Calculated properties

* ZrHfN2 [P4/mmm, No. 123]: revPBE DOS near EF (about ±0.2 eV) 0.320 states/eV per atom, average vF 9.795 10⁵ m/s